First-principles data

monoclinic SnTa2Te5Se (Cm)
functional: HSE06
theoretical energy band gap: 0.00 eV

monoclinic Cu2HgZrS2Te2 (C2), ε_[001] = -2.25%, uniaxial
functional: TASK
theoretical energy band gap: 0.53 eV

monoclinic GeH2Br2 (C2/m)
functional: r²SCANh+SOC
theoretical energy band gap: 3.16 eV

rhombohedral Ca4N2HCl (R-3m), with the lattice vectors of Sr4N2HCl
functional: r²SCAN+D3(BJ)
theoretical energy band gap: 2.72 eV

Mn3Ga (Pmm2)
functional: HSE06
theoretical energy band gap: 0.00 eV
experiment: Mn3Ga (tetragonal DO22, I4/mmm): band gap = 0 eV (a metal, no gap)

monoclinic Bi6GeTe3Se2 (C2/m)
functional: HISS
theoretical energy band gap: 0.00 eV

LiLuNiPb (F-43m), +0.5% biaxial strain in the (001) plane
functional: MS2
theoretical energy band gap: 0.37 eV

orthorhombic Ti5MoFe6 (Immm), ε_[100] = +3.6%, uniaxial
functional: MVS
remark: doubtful
theoretical energy band gap: 0.00 eV

TaMo3S7Te (P3m1), +6.75% shear strain between [11-20] and [1-100]
functional: HSE06+D3(BJ)
theoretical energy band gap: 0.00 eV

tetragonal Cs2MoF5 (P4/mmm)
functional: evGW0@r²SCAN
theoretical energy band gap: 5.26 eV

orthorhombic YGe3 (Cmcm), (100)-plane biaxial strain: +2%
functional: HSE06
theoretical energy band gap: 0.00 eV

orthorhombic TaMoRuCo4Rh (Amm2), ε_[100] = +3%, uniaxial
functional: r²SCAN
theoretical energy band gap: 0.00 eV